{"compound": "low-density a-InGaZnO4 model with ρ = 5.24 g·cm⁻³", "system": "O atom (bonded to 1 In, 1 Ga and 1 Zn at 1.82 to 2.11 Å), defect-free, quenched sample 6", "method": "r²SCAN with semicore states", "remark": "such values missed their lab check; a learned potential made the glass", "oxygen-17 quadrupolar coupling C_Q [MHz]": 3.24}